First-principles data

* La12Rh6Sn [Im-3]: DFT-r2SCAN plasma frequency 2.05 eV, rms Fermi velocity 2.69 ×10⁵ m/s, resistivity times mean free path 33.1 ×10⁻¹⁶ Ω m²
* Y3Mg3CuGa2 [P-62m]: DFT-r2SCAN shear modulus 44.1 GPa, Young's modulus 108 GPa, Poisson ratio 0.22, density 4.54 g/cm³, hydrostatic bulk modulus 65.0 GPa, universal anisotropy index 0.68
* La2CoGe3 [P6/mmm]: DFT-r2SCAN states at the Fermi level per eV per atom of its element (La 5d) 0.58, states at the Fermi level per eV per atom of its element (La 4f) 0.056, states at the Fermi level per eV per atom of its element (Co 3d) 0.97, states at the Fermi level per eV per atom of its element (Ge 4s) 0.008, states at the Fermi level per eV per atom of its element (Ge 4p) 0.11
* HoYCu2O4 [P-3m1]: DFT-r2SCAN electron density of states mass 1.9 m_e, effective density of conduction states at 300 K 6.6e+19 per cm³, distance to the next conduction band 0.48 eV, hole mass 3.5 m_e, hole density of states mass 13 m_e, effective density of valence states at 300 K 1.2e+21 per cm³
* Hf3Zr3FeAl2 [P-62m]: DFT-r2SCAN nearest neighbours (Hf–Fe) 2.58 Å, nearest neighbours (Zr–Al) 2.94 Å
* Ti2CoIrAs2 [Pm], 193Ir Mössbauer spectrum: DFT-r2SCAN mean isomer shift against Ir metal 0.65 mm/s
* Hf2Se3 [Cc]: DFT-r2SCAN elastic constant (C44) 55.4 GPa, elastic constant (C55) 56.3 GPa, elastic constant (C66) 45.7 GPa, elastic constant (C15) -1.2 GPa, elastic constant (C25) -1.0 GPa, elastic constant (C35) -2.2 GPa
* Rh5PdAl6 [Immm]: DFT-r2SCAN nearest neighbours (Rh–Al) 2.56 Å, nearest neighbours (Pd–Al) 2.60 Å
* ThRhAl [P-62m]: DFT-r2SCAN colour CIELAB (L*) 76, colour CIELAB (a*) 4, colour CIELAB (b*) 3, colour CIELAB (C*) 5
* Rb4Y3PuSe8 [R-3m]: r²SCAN+rVV10 energy above hull 0.0 meV/atom, cohesive energy 4.59 eV/atom, density 5.04 g/cm³, formation energy with spin-orbit coupling -1.981 eV/atom
* Bi4Po3S3 [R3m]: r²SCAN+rVV10 electron density of states mass 0.21 m_e, effective density of conduction states at 300 K 2.4e+18 per cm³, distance to the next conduction band 0.76 eV, hole mass 0.52 m_e, hole density of states mass 1.6 m_e, effective density of valence states at 300 K 5e+19 per cm³
* Ba3Ga8 [Immm]: DFT-r2SCAN resistivity times mean free path along worst axis 68.6 ×10⁻¹⁶ Ω m²
* HfZrZn3 [Cmcm]: DFT-r2SCAN states at the Fermi level per eV per atom of its element (Hf 5d) 1.25, states at the Fermi level per eV per atom of its element (Zr 4d) 1.48, states at the Fermi level per eV per atom of its element (Zn 3d) 0.024
* MgCoSn2V3(PO4)6 [P1]: r²SCAN+U mean Bader charge (Mg) 1.77 e, mean Bader charge (Co) 1.53 e, mean Bader charge (Sn) 1.54 e, mean Bader charge (V) 2.16 e, mean Bader charge (P) 3.89 e, mean Bader charge (O) -1.51 e
* Y5Sn3C [P63/mcm], recoil-free γ-ray resonance absorption by tin-119: DFT-r2SCAN isomer shift against CaSnO3 or SnO2 (Sn) 1.86 mm/s, quadrupole splitting (Sn) -1.36 mm/s, field gradient Vzz (Sn) 15.6 ×10²¹ V/m², field gradient's asymmetry (Sn) 0.55
* GaVO2 [C2/m]: r²SCAN+U magnetic moment 0.00 μB/atom